Computed values

DFT-LDA run on AlB7P8 (space group Imm2, #44) (remark: doubtful: it includes the strain energy of another functional's geometry) finished: formation energy from the elements = 0.17 eV atom⁻¹
PBE+rVV10L run on WReS4, sheet, +2% uniaxial strain in its plane, at right angles to a shortest lattice vector, other dimensions held finished: electronic DOS in a window of about ±0.2 eV centered on the Fermi energy = 0.450 states/eV per atom